Relaxed structures from a DFT study of these cases:
- a Se vacancy with added F near the interface of h-BN on monolayer WSe2
- a Se vacancy near the interface of h-BN on monolayer WSe2

They can include metastable forms and reference structures, such as a clean host or a free molecule. Learned potentials proposed many of the starting structures, and made any amorphous part.

A periodic cell (B84FN84Se31W16, net moment 1 μB), relaxed in r2SCAN+rVV10:
216
Lattice="13.1978 0 0 0 11.4296 0 0 0 16.7688" pbc="T T T"
Se 8.231 1.102 1.509
Se 6.536 9.6 1.509
Se 1.579 1.08 1.587
Se 4.893 1.081 1.565
Se 11.489 1.09 1.586
Se 6.479 3.938 1.59
Se 9.813 3.949 1.594
Se 3.23 3.961 1.585
Se 13.122 3.956 1.594
Se 1.575 6.826 1.607
Se 4.865 6.806 1.602
Se 8.165 6.778 1.592
Se 11.471 6.802 1.601
Se 9.829 9.65 1.59
Se 3.211 9.703 1.598
Se 13.126 9.668 1.607
W 6.601 0.086 3.1
W 9.823 0.145 3.236
W 3.24 0.19 3.245
W 1.583 2.995 3.25
W 4.834 2.965 3.242
W 8.143 2.974 3.235
W 4.878 8.742 3.241
W 8.157 8.697 3.238
W 13.124 0.147 3.267
W 11.47 2.991 3.254
W 6.512 5.835 3.264
W 9.815 5.849 3.262
W 3.217 5.857 3.267
W 13.125 5.859 3.266
W 1.586 8.734 3.277
W 11.475 8.707 3.264
F 4.558 1.281 4.55
Se 1.59 1.1 4.922
Se 8.101 1.066 4.876
Se 11.455 1.091 4.922
Se 3.224 3.941 4.923
Se 6.485 3.891 4.912
Se 9.795 3.931 4.908
Se 13.123 3.943 4.918
Se 1.577 6.819 4.934
Se 4.872 6.828 4.915
Se 8.157 6.804 4.923
Se 11.466 6.8 4.929
Se 3.261 9.727 4.919
Se 6.506 9.731 4.882
Se 9.806 9.665 4.904
Se 13.118 9.673 4.934
B 2.541 0.222 8.342
N 3.954 0.493 8.307
B 6.783 1.038 8.329
B 4.426 1.854 8.315
N 5.84 2.127 8.31
N 3.484 2.942 8.343
B 6.311 3.487 8.329
N 7.726 3.759 8.341
B 3.954 4.303 8.343
N 5.368 4.576 8.34
B 8.197 5.12 8.346
N 3.012 5.393 8.347
N 9.611 5.393 8.349
N 6.783 8.657 8.35
B 3.013 9.202 8.343
N 4.427 9.474 8.337
B 7.254 10.018 8.338
N 2.069 10.291 8.342
N 8.668 10.291 8.346
B 4.898 10.835 8.316
N 6.312 11.107 8.32
B 9.139 0.222 8.358
N 10.553 0.493 8.359
B 0.185 1.038 8.363
N 1.598 1.31 8.376
N 8.197 1.31 8.365
B 11.025 1.854 8.359
N 12.44 2.127 8.358
B 2.07 2.67 8.361
B 8.668 2.67 8.356
N 10.083 2.942 8.361
B 12.911 3.487 8.359
N 1.127 3.759 8.358
B 10.553 4.303 8.357
N 11.967 4.576 8.363
B 1.598 5.12 8.355
B 5.839 5.936 8.362
B 12.438 5.937 8.378
N 0.654 6.208 8.368
N 7.253 6.208 8.355
B 3.484 6.753 8.362
B 10.083 6.753 8.367
N 4.897 7.025 8.384
N 11.496 7.025 8.397
B 1.127 7.569 8.364
B 7.726 7.569 8.352
N 2.541 7.842 8.354
N 9.14 7.842 8.353
B 5.369 8.385 8.359
B 11.968 8.385 8.378
N 0.184 8.657 8.37
B 9.611 9.202 8.352
N 11.026 9.474 8.359
B 0.655 10.018 8.354
B 11.496 10.835 8.354
N 12.91 11.107 8.351
N 2.533 0.226 11.62
N 9.131 0.226 11.619
B 3.946 0.498 11.614
B 10.545 0.498 11.625
N 0.176 1.042 11.628
N 6.774 1.042 11.611
B 1.59 1.314 11.624
B 8.189 1.314 11.616
N 4.418 1.858 11.613
N 11.017 1.858 11.627
B 5.832 2.131 11.612
B 12.431 2.131 11.63
N 2.061 2.675 11.624
N 8.66 2.675 11.619
B 3.475 2.947 11.619
B 10.074 2.947 11.625
N 6.303 3.491 11.616
N 12.902 3.491 11.632
B 1.118 3.763 11.63
B 7.717 3.763 11.619
N 3.946 4.308 11.621
N 10.545 4.308 11.63
B 5.361 4.58 11.619
B 11.959 4.58 11.633
N 1.59 5.124 11.632
N 8.189 5.124 11.623
B 3.004 5.396 11.627
B 9.603 5.396 11.628
N 5.832 5.94 11.621
N 12.431 5.94 11.635
B 0.647 6.213 11.634
B 7.246 6.213 11.622
N 3.475 6.757 11.626
N 10.074 6.757 11.63
B 4.889 7.029 11.621
B 11.488 7.029 11.633
N 1.118 7.573 11.633
N 7.717 7.573 11.622
B 2.532 7.845 11.627
B 9.131 7.845 11.625
N 5.361 8.39 11.618
N 11.959 8.39 11.633
B 0.176 8.662 11.632
B 6.774 8.662 11.618
N 3.004 9.206 11.623
N 9.603 9.206 11.625
B 4.418 9.478 11.617
B 11.017 9.478 11.629
N 0.647 10.022 11.629
N 7.246 10.022 11.615
B 2.061 10.294 11.624
B 8.66 10.295 11.619
N 4.889 10.839 11.612
N 11.488 10.839 11.629
B 6.303 11.111 11.611
B 12.902 11.111 11.629
N 8.186 1.31 14.849
B 2.529 0.221 14.886
B 9.128 0.222 14.876
N 3.943 0.493 14.888
N 10.542 0.493 14.896
B 0.173 1.038 14.898
B 6.772 1.038 14.875
N 1.587 1.31 14.872
B 4.415 1.853 14.89
B 11.014 1.854 14.9
N 5.829 2.126 14.891
N 12.428 2.127 14.908
B 2.058 2.67 14.888
B 8.657 2.67 14.877
N 3.473 2.942 14.892
N 10.071 2.942 14.893
B 6.301 3.487 14.895
B 12.899 3.487 14.91
N 1.116 3.759 14.908
N 7.715 3.759 14.896
B 3.944 4.303 14.901
B 10.542 4.303 14.907
N 5.357 4.576 14.897
N 11.956 4.576 14.911
B 1.587 5.12 14.913
B 8.186 5.12 14.904
N 3.001 5.392 14.913
N 9.6 5.392 14.912
B 5.829 5.936 14.884
B 12.427 5.936 14.9
N 0.643 6.208 14.911
N 7.242 6.208 14.893
B 3.473 6.753 14.897
B 10.072 6.753 14.899
N 4.886 7.025 14.867
N 11.485 7.025 14.881
B 1.116 7.568 14.909
B 7.715 7.568 14.889
N 2.53 7.841 14.91
N 9.129 7.841 14.902
B 5.358 8.384 14.876
B 11.957 8.385 14.895
N 0.173 8.657 14.905
N 6.772 8.656 14.873
B 3.001 9.202 14.903
B 9.6 9.202 14.899
N 4.416 9.473 14.894
N 11.015 9.474 14.903
B 0.644 10.018 14.908
B 7.243 10.017 14.884
N 2.058 10.29 14.903
N 8.656 10.29 14.889
B 4.886 10.834 14.892
B 11.485 10.834 14.908
N 6.301 11.107 14.89
N 12.899 11.107 14.914

A periodic cell (B84FN84Se31W16, net moment 1 μB), relaxed in r2SCAN+rVV10:
216
Lattice="13.1978 0 0 0 11.4296 0 0 0 16.7688" pbc="T T T"
Se 2.591 3.639 1.497
Se 5.987 3.638 1.5
Se 1.006 0.705 1.595
Se 7.569 0.704 1.597
Se 10.888 0.728 1.617
Se 4.29 0.764 1.559
Se 9.242 3.587 1.595
Se 12.534 3.588 1.595
Se 0.975 6.474 1.58
Se 4.287 6.465 1.566
Se 7.604 6.474 1.58
Se 10.886 6.456 1.597
Se 2.625 9.327 1.576
Se 5.954 9.327 1.575
Se 9.243 9.318 1.611
Se 12.533 9.318 1.611
W 4.287 2.742 3.09
W 1.02 2.632 3.233
W 7.561 2.632 3.235
W 2.629 5.499 3.221
W 5.949 5.501 3.221
W 4.29 8.375 3.231
W 2.688 11.207 3.237
W 5.891 11.204 3.24
W 10.889 2.638 3.266
W 9.234 5.501 3.255
W 12.542 5.502 3.254
W 0.995 8.361 3.262
W 7.584 8.362 3.262
W 10.888 8.355 3.274
W 9.222 11.216 3.281
W 12.554 11.216 3.28
F 4.29 0.377 4.543
Se 1.061 0.741 4.914
Se 7.514 0.741 4.917
Se 10.889 0.741 4.938
Se 2.692 3.555 4.869
Se 5.884 3.555 4.867
Se 9.214 3.585 4.91
Se 12.563 3.585 4.909
Se 1.005 6.442 4.914
Se 7.573 6.443 4.914
Se 10.886 6.438 4.927
Se 4.287 6.451 4.881
Se 2.659 9.321 4.913
Se 5.92 9.32 4.915
Se 9.23 9.307 4.938
Se 12.546 9.307 4.937
B 2.705 0.327 8.312
N 4.119 0.598 8.287
B 0.349 1.143 8.342
B 6.947 1.143 8.324
N 1.763 1.416 8.331
B 4.59 1.959 8.3
N 6.005 2.231 8.311
B 2.234 2.776 8.324
N 3.648 3.048 8.314
B 6.475 3.592 8.329
B 13.074 3.592 8.347
N 1.29 3.864 8.335
N 7.889 3.864 8.345
B 4.119 4.408 8.322
N 5.533 4.681 8.332
B 1.761 5.225 8.349
N 3.175 5.497 8.329
B 3.648 6.857 8.337
N 5.062 7.13 8.347
N 2.705 7.946 8.338
B 5.533 8.49 8.337
N 6.948 8.762 8.344
B 3.176 9.307 8.325
N 4.589 9.579 8.317
B 0.819 10.123 8.341
B 7.418 10.123 8.34
N 2.233 10.396 8.326
B 5.061 10.94 8.302
N 6.475 11.211 8.316
N 13.074 11.212 8.343
B 9.304 0.327 8.373
N 10.717 0.598 8.396
N 8.362 1.416 8.352
B 11.189 1.958 8.371
N 12.603 2.231 8.352
B 8.833 2.776 8.351
N 10.247 3.047 8.358
B 10.718 4.408 8.354
N 12.131 4.681 8.358
B 8.36 5.225 8.362
N 9.774 5.497 8.354
B 6.004 6.041 8.357
B 12.604 6.042 8.374
N 0.819 6.313 8.384
N 7.418 6.313 8.383
B 10.247 6.857 8.363
N 11.661 7.131 8.372
B 1.291 7.673 8.362
B 7.89 7.673 8.366
N 9.304 7.945 8.363
B 12.132 8.491 8.366
N 0.349 8.762 8.359
B 9.775 9.307 8.363
N 11.188 9.579 8.364
N 8.832 10.396 8.361
B 11.66 10.94 8.369
N 2.697 0.328 11.604
N 9.296 0.328 11.628
B 4.111 0.6 11.602
B 10.71 0.6 11.63
N 0.341 1.144 11.619
N 6.939 1.144 11.611
B 1.755 1.416 11.609
B 8.354 1.416 11.621
N 4.583 1.96 11.599
N 11.182 1.961 11.629
B 5.997 2.233 11.605
B 12.596 2.233 11.623
N 2.226 2.777 11.606
N 8.825 2.777 11.623
B 3.64 3.049 11.602
B 10.239 3.049 11.628
N 6.468 3.593 11.609
N 13.067 3.593 11.622
B 1.283 3.866 11.614
B 7.882 3.866 11.619
N 4.111 4.41 11.605
N 10.71 4.41 11.63
B 5.525 4.682 11.608
B 12.124 4.682 11.627
N 1.755 5.226 11.615
N 8.354 5.226 11.624
B 3.169 5.498 11.61
B 9.768 5.498 11.629
N 5.997 6.043 11.613
N 12.596 6.043 11.628
B 0.812 6.315 11.621
B 7.411 6.315 11.62
N 3.64 6.859 11.611
N 10.239 6.859 11.633
B 5.054 7.131 11.612
B 11.653 7.131 11.632
N 1.283 7.675 11.621
N 7.882 7.675 11.624
B 2.697 7.947 11.614
B 9.296 7.947 11.63
N 5.525 8.492 11.612
N 12.124 8.492 11.632
B 0.341 8.764 11.625
B 6.939 8.764 11.618
N 3.169 9.308 11.61
N 9.768 9.308 11.633
B 4.583 9.58 11.607
B 11.182 9.58 11.633
N 0.812 10.125 11.621
N 7.411 10.125 11.619
B 2.226 10.397 11.611
B 8.825 10.397 11.627
N 5.054 10.941 11.604
N 11.653 10.941 11.631
B 6.468 11.213 11.61
B 13.067 11.213 11.624
B 2.696 0.324 14.872
B 9.294 0.324 14.894
N 4.109 0.595 14.851
N 10.708 0.595 14.882
B 0.339 1.14 14.9
B 6.938 1.14 14.895
N 1.753 1.413 14.882
N 8.352 1.413 14.896
B 4.581 1.955 14.867
B 11.18 1.955 14.896
N 5.995 2.228 14.884
N 12.594 2.228 14.902
B 2.224 2.773 14.878
B 8.823 2.773 14.899
N 3.639 3.044 14.873
N 10.238 3.044 14.904
B 6.466 3.589 14.883
B 13.065 3.589 14.895
N 1.28 3.861 14.881
N 7.88 3.861 14.894
B 4.109 4.405 14.878
B 10.708 4.405 14.908
N 5.523 4.678 14.872
N 12.122 4.678 14.899
B 1.752 5.222 14.876
B 8.351 5.222 14.89
N 3.166 5.494 14.886
N 9.765 5.494 14.913
B 5.995 6.039 14.868
B 12.594 6.039 14.886
N 0.81 6.31 14.863
N 7.409 6.31 14.864
B 3.638 6.854 14.886
B 10.237 6.854 14.91
N 5.053 7.128 14.876
N 11.652 7.127 14.901
B 1.281 7.67 14.886
B 7.88 7.67 14.889
N 2.695 7.943 14.893
N 9.294 7.942 14.911
B 5.524 8.487 14.888
B 12.123 8.488 14.908
N 0.339 8.759 14.905
N 6.938 8.759 14.896
B 3.166 9.304 14.892
B 9.765 9.304 14.913
N 4.58 9.576 14.892
N 11.179 9.576 14.916
B 0.81 10.12 14.905
B 7.409 10.12 14.904
N 2.224 10.393 14.891
N 8.822 10.393 14.907
B 5.051 10.937 14.881
B 11.65 10.937 14.904
N 6.465 11.209 14.901
N 13.065 11.209 14.912

A periodic cell (B84FN84Se31W16, charge +1), relaxed in r2SCAN+rVV10:
216
Lattice="13.1978 0 0 0 11.4296 0 0 0 16.7688" pbc="T T T"
Se 5.424 1.904 1.499
Se 2.123 1.883 1.565
Se 8.729 1.883 1.563
Se 12.023 1.891 1.597
Se 0.481 4.757 1.589
Se 3.795 4.774 1.559
Se 7.059 4.774 1.558
Se 10.375 4.757 1.589
Se 2.127 7.622 1.595
Se 5.425 7.63 1.586
Se 8.722 7.622 1.594
Se 12.024 7.616 1.598
Se 0.477 10.47 1.603
Se 3.758 10.487 1.562
Se 7.097 10.486 1.562
Se 10.377 10.471 1.601
W 3.802 0.967 3.19
W 7.051 0.967 3.189
W 2.16 3.792 3.233
W 5.427 3.782 3.186
W 8.696 3.793 3.231
W 5.428 9.562 3.233
W 0.489 0.95 3.264
W 10.363 0.949 3.263
W 12.027 3.798 3.255
W 0.483 6.663 3.259
W 3.783 6.661 3.253
W 7.069 6.662 3.252
W 10.368 6.663 3.259
W 2.141 9.53 3.263
W 8.714 9.531 3.261
W 12.026 9.518 3.269
F 5.425 1.907 4.391
Se 2.188 1.899 4.901
Se 8.662 1.901 4.9
Se 12.023 1.9 4.926
Se 0.499 4.743 4.909
Se 3.817 4.717 4.897
Se 7.037 4.719 4.895
Se 10.355 4.742 4.908
Se 2.138 7.615 4.923
Se 5.426 7.645 4.906
Se 8.71 7.616 4.923
Se 12.024 7.606 4.928
Se 0.487 10.474 4.93
Se 3.804 10.534 4.902
Se 7.052 10.535 4.902
Se 10.367 10.475 4.931
N 3.787 0.264 8.313
N 10.386 0.264 8.347
B 6.615 0.807 8.308
N 1.43 1.079 8.34
N 8.029 1.079 8.319
B 4.259 1.624 8.299
N 5.673 1.896 8.276
B 1.902 2.44 8.335
B 8.501 2.439 8.323
N 3.316 2.713 8.308
N 9.915 2.712 8.334
B 6.145 3.256 8.295
N 0.96 3.528 8.342
N 7.559 3.528 8.308
B 3.787 4.073 8.318
B 10.386 4.073 8.347
N 5.202 4.345 8.302
N 11.801 4.345 8.343
B 1.43 4.889 8.346
B 8.03 4.889 8.334
N 2.844 5.162 8.338
B 5.673 5.706 8.325
N 0.488 5.979 8.349
N 7.087 5.979 8.327
N 4.73 6.794 8.339
B 5.202 8.154 8.34
N 6.616 8.427 8.336
N 4.259 9.243 8.332
B 7.087 9.788 8.335
N 1.902 10.06 8.339
N 8.501 10.059 8.33
B 4.73 10.604 8.326
N 6.143 10.876 8.323
B 2.373 11.42 8.333
B 8.973 11.42 8.335
B 0.016 0.807 8.368
B 10.859 1.624 8.36
N 12.272 1.896 8.382
B 12.743 3.256 8.36
N 9.443 5.162 8.353
B 12.272 5.706 8.353
B 3.316 6.522 8.357
B 9.915 6.522 8.372
N 11.329 6.794 8.362
B 0.96 7.339 8.366
B 7.559 7.339 8.353
N 2.374 7.611 8.379
N 8.973 7.611 8.38
B 11.801 8.154 8.362
N 0.017 8.427 8.355
B 2.845 8.97 8.355
B 9.444 8.97 8.361
N 10.858 9.243 8.356
B 0.488 9.788 8.357
B 11.329 10.604 8.36
N 12.742 10.877 8.363
B 3.787 0.268 11.608
B 10.386 0.268 11.624
N 0.016 0.812 11.626
N 6.615 0.812 11.602
B 1.43 1.084 11.62
B 8.029 1.084 11.609
N 4.258 1.628 11.602
N 10.857 1.628 11.625
B 5.672 1.9 11.601
B 12.271 1.9 11.626
N 1.901 2.445 11.616
N 8.5 2.445 11.611
B 3.315 2.717 11.608
B 9.914 2.717 11.62
N 6.143 3.261 11.601
N 12.742 3.261 11.627
B 0.959 3.533 11.622
B 7.558 3.533 11.608
N 3.787 4.077 11.609
N 10.386 4.077 11.624
B 5.201 4.35 11.606
B 11.8 4.35 11.628
N 1.43 4.894 11.623
N 8.029 4.894 11.614
B 2.844 5.166 11.617
B 9.443 5.166 11.622
N 5.672 5.71 11.611
N 12.271 5.71 11.631
B 0.487 5.982 11.629
B 7.086 5.982 11.615
N 3.315 6.527 11.619
N 9.914 6.527 11.628
B 4.729 6.799 11.616
B 11.328 6.799 11.631
N 0.958 7.343 11.63
N 7.557 7.343 11.619
B 2.373 7.615 11.624
B 8.972 7.615 11.624
N 5.201 8.159 11.616
N 11.8 8.159 11.633
B 0.016 8.432 11.632
B 6.615 8.431 11.616
N 2.844 8.976 11.622
N 9.443 8.976 11.626
B 4.258 9.248 11.616
B 10.857 9.248 11.63
N 0.487 9.792 11.63
N 7.086 9.792 11.614
B 1.901 10.064 11.623
B 8.5 10.064 11.619
N 4.729 10.609 11.61
N 11.328 10.609 11.63
B 6.143 10.881 11.607
B 12.742 10.881 11.629
N 2.373 11.425 11.617
N 8.972 11.425 11.617
N 3.79 0.263 14.894
N 10.389 0.263 14.911
B 0.019 0.806 14.889
B 6.618 0.806 14.867
N 1.433 1.077 14.897
N 8.032 1.078 14.89
B 4.262 1.623 14.872
B 10.861 1.623 14.896
N 5.676 1.895 14.85
N 12.275 1.895 14.881
B 1.905 2.438 14.895
B 8.504 2.438 14.892
N 3.319 2.711 14.895
N 9.918 2.711 14.908
B 6.147 3.255 14.874
B 12.746 3.255 14.899
N 0.963 3.527 14.907
N 7.561 3.527 14.894
B 3.79 4.072 14.891
B 10.389 4.072 14.906
N 5.205 4.343 14.898
N 11.803 4.343 14.919
B 1.433 4.888 14.901
B 8.033 4.888 14.893
N 2.847 5.16 14.894
N 9.446 5.16 14.898
B 5.676 5.705 14.896
B 12.274 5.704 14.914
N 0.491 5.977 14.914
N 7.09 5.977 14.9
B 3.318 6.521 14.884
B 9.918 6.521 14.891
N 4.733 6.792 14.896
N 11.331 6.792 14.911
B 0.963 7.338 14.899
B 7.562 7.338 14.889
N 2.377 7.609 14.879
N 8.976 7.609 14.879
B 5.205 8.153 14.897
B 11.803 8.153 14.912
N 0.02 8.426 14.918
N 6.619 8.426 14.904
B 2.848 8.969 14.895
B 9.447 8.969 14.898
N 4.262 9.242 14.903
N 10.861 9.242 14.916
B 0.491 9.787 14.91
B 7.09 9.787 14.895
N 1.905 10.058 14.915
N 8.504 10.058 14.91
B 4.733 10.603 14.889
B 11.332 10.603 14.909
N 6.146 10.875 14.885
N 12.745 10.875 14.906
B 2.376 11.419 14.9
B 8.975 11.419 14.902

A periodic cell (B84FN84Se31W16, charge -1), relaxed in r2SCAN+rVV10:
216
Lattice="13.1978 0 0 0 11.4296 0 0 0 16.7688" pbc="T T T"
Se 5.499 1.836 1.402
Se 8.822 1.835 1.517
Se 7.161 10.385 1.524
Se 2.249 1.812 1.641
Se 12.109 1.84 1.584
Se 0.559 4.704 1.592
Se 3.898 4.673 1.638
Se 7.078 4.669 1.614
Se 10.443 4.698 1.584
Se 8.778 7.529 1.595
Se 2.205 7.576 1.609
Se 5.491 7.559 1.587
Se 12.097 7.552 1.607
Se 0.558 10.41 1.607
Se 10.455 10.401 1.589
Se 3.84 10.483 1.628
W 7.091 0.919 3.076
W 10.437 0.89 3.231
W 8.78 3.717 3.219
W 5.515 9.481 3.231
W 8.789 9.457 3.234
W 0.531 0.877 3.268
W 4.034 1.001 3.269
W 5.496 3.531 3.263
W 2.197 3.749 3.263
W 12.097 3.745 3.251
W 0.558 6.604 3.267
W 3.859 6.632 3.267
W 7.116 6.602 3.266
W 10.433 6.594 3.259
W 2.193 9.48 3.284
W 12.1 9.462 3.265
Se 2.236 1.835 4.899
Se 8.681 1.816 4.853
Se 12.067 1.844 4.92
F 5.065 2.096 4.899
Se 7.106 4.616 4.901
Se 0.547 4.695 4.926
Se 3.88 4.671 4.895
Se 10.416 4.673 4.902
Se 12.088 7.549 4.923
Se 2.207 7.564 4.94
Se 5.499 7.589 4.926
Se 8.772 7.557 4.918
Se 0.545 10.419 4.944
Se 10.425 10.42 4.905
Se 3.909 10.497 4.912
Se 7.117 10.522 4.857
B 2.355 0.003 8.339
B 8.953 0.003 8.324
N 3.768 0.276 8.324
N 10.367 0.276 8.344
B 6.595 0.82 8.303
N 8.01 1.09 8.318
B 4.24 1.637 8.301
N 5.654 1.908 8.297
B 1.884 2.452 8.338
B 8.482 2.451 8.316
N 3.297 2.725 8.32
N 9.897 2.724 8.335
B 6.125 3.267 8.3
N 7.54 3.54 8.318
B 3.769 4.085 8.321
B 10.367 4.085 8.341
N 5.183 4.357 8.317
B 8.01 4.9 8.329
B 5.653 5.717 8.329
N 7.068 5.99 8.333
B 5.182 8.166 8.344
N 6.597 8.439 8.341
N 4.24 9.255 8.35
B 7.067 9.8 8.325
N 8.482 10.071 8.33
B 4.71 10.617 8.323
N 6.124 10.888 8.319
B 13.195 0.82 8.371
N 1.411 1.091 8.353
B 10.839 1.636 8.354
N 12.253 1.908 8.391
B 12.725 3.268 8.364
N 0.941 3.54 8.356
N 11.782 4.357 8.352
B 1.412 4.901 8.352
N 2.825 5.174 8.352
N 9.424 5.174 8.352
B 12.253 5.718 8.355
N 0.469 5.991 8.362
B 3.296 6.534 8.367
B 9.895 6.534 8.369
N 4.71 6.805 8.353
N 11.309 6.806 8.368
B 0.941 7.351 8.375
B 7.539 7.351 8.351
N 2.354 7.623 8.401
N 8.953 7.623 8.386
B 11.781 8.167 8.362
N 13.196 8.44 8.367
B 2.826 8.983 8.367
B 9.424 8.983 8.357
N 10.839 9.255 8.36
B 0.469 9.8 8.361
N 1.883 10.072 8.356
B 11.309 10.616 8.354
N 12.723 10.889 8.369
N 2.354 0.011 11.617
N 8.953 0.011 11.604
B 3.768 0.284 11.605
B 10.367 0.283 11.614
N 6.597 0.828 11.59
N 13.196 0.828 11.624
B 1.412 1.1 11.619
B 8.01 1.1 11.595
N 4.24 1.644 11.597
N 10.838 1.644 11.615
B 5.654 1.916 11.592
B 12.253 1.916 11.621
N 1.883 2.46 11.616
N 8.482 2.46 11.598
B 3.297 2.732 11.606
B 9.896 2.732 11.609
N 6.125 3.277 11.592
N 12.724 3.277 11.624
B 0.94 3.549 11.623
B 7.539 3.549 11.597
N 3.768 4.093 11.609
N 10.367 4.093 11.617
B 5.183 4.365 11.602
B 11.781 4.365 11.624
N 1.412 4.91 11.627
N 8.011 4.91 11.606
B 2.826 5.182 11.62
B 9.425 5.182 11.614
N 5.654 5.726 11.609
N 12.253 5.726 11.63
B 0.469 5.998 11.631
B 7.068 5.998 11.609
N 3.297 6.542 11.624
N 9.896 6.542 11.622
B 4.711 6.815 11.616
B 11.31 6.815 11.628
N 0.94 7.359 11.634
N 7.539 7.359 11.613
B 2.355 7.631 11.628
B 8.953 7.631 11.617
N 5.183 8.175 11.615
N 11.781 8.175 11.631
B 6.597 8.447 11.61
B 13.196 8.447 11.633
N 2.826 8.992 11.625
N 9.425 8.992 11.617
B 4.24 9.264 11.615
B 10.839 9.264 11.624
N 0.469 9.808 11.631
N 7.068 9.808 11.604
B 1.883 10.08 11.625
B 8.482 10.08 11.607
N 4.711 10.624 11.605
N 11.31 10.624 11.623
B 6.125 10.897 11.598
B 12.724 10.897 11.626
B 6.603 0.828 14.835
N 5.661 1.916 14.801
B 6.133 3.275 14.848
B 2.362 0.011 14.901
B 8.96 0.011 14.878
N 3.776 0.284 14.877
N 10.374 0.284 14.887
B 0.004 0.827 14.887
N 1.418 1.099 14.895
N 8.017 1.099 14.853
B 4.248 1.644 14.853
B 10.847 1.644 14.878
N 12.26 1.916 14.862
B 1.891 2.459 14.897
B 8.489 2.46 14.868
N 3.305 2.732 14.879
N 9.904 2.733 14.877
B 12.732 3.276 14.891
N 0.948 3.548 14.9
N 7.547 3.548 14.864
B 3.776 4.093 14.89
B 10.374 4.093 14.893
N 5.191 4.364 14.878
N 11.789 4.364 14.902
B 1.419 4.909 14.909
B 8.017 4.909 14.885
N 2.832 5.181 14.898
N 9.431 5.181 14.885
B 5.661 5.725 14.894
B 12.26 5.725 14.911
N 0.476 5.998 14.912
N 7.075 5.998 14.89
B 3.304 6.542 14.891
B 9.903 6.542 14.884
N 4.718 6.813 14.891
N 11.317 6.813 14.899
B 0.949 7.359 14.904
B 7.547 7.359 14.883
N 2.362 7.631 14.876
N 8.961 7.631 14.86
B 5.19 8.174 14.896
B 11.789 8.174 14.907
N 0.005 8.447 14.912
N 6.604 8.447 14.888
B 2.834 8.991 14.896
B 9.432 8.991 14.88
N 4.248 9.263 14.893
N 10.846 9.262 14.894
B 0.477 9.808 14.912
B 7.075 9.808 14.88
N 1.891 10.08 14.908
N 8.49 10.08 14.878
B 4.718 10.624 14.88
B 11.317 10.624 14.899
N 6.132 10.897 14.857
N 12.731 10.896 14.899
